First-principles data

Y4GaSe2S in P2/m
functional: r²SCAN
mean atoms-in-molecules (AIM) basin volume for Y: 16.2 Å3
mean atoms-in-molecules (AIM) basin volume for Ga: 33.2 Å3
mean atoms-in-molecules (AIM) basin volume for Se: 32.2 Å3
mean atoms-in-molecules (AIM) basin volume for S: 28.7 Å3

Bi6Ti3MoO18 in P1
functional: r²SCAN
Pugh's ductility index (B/G): 1.46
longitudinal acoustic velocity: 4.13 km/s
shear wave velocity: 2.47 km/s
mean sound speed: 2.74 km/s
Debye temp.: 345 K
glass limit of κ$_{lat}$: 0.91 W m-1 K-1

tetragonal Na$_2$RbPO$_4$ in I$\bar{4}$2m
functional: HSE06
calculated E$_{gap}$: 6.02 eV

Y2Ga3Al in Cm
functional: r²SCAN
L* value: 77
CIELAB a*: -1
CIELAB b* (+ yellow, − blue): -3
CIELAB chroma: 3

AgGa8 in I4/mmm
functional: r²SCAN
remark: elastically unstable
theoretical density: 6.97 g cm⁻³

orthorhombic Al$_6$Mn$_6$Y in Imm2
functional: r²SCAN
log-log slope of magnetic moment versus volume: 1.05
bulk modulus (K): 86.8 GPa

K3Y3NpSe8 in R-3m
functional: r²SCAN+rVV10
hull distance: 17 meV atom⁻¹
cohesive energy per atom: 4.78 eV/atom
theoretical density: 4.56 g cm⁻³
DFT+SOC formation energy: -1.957 eV/atom

monoclinic HfSc$_2$Cs$_2$S$_6$ in C2/m
functional: HSE06
calculated E$_{gap}$: 2.58 eV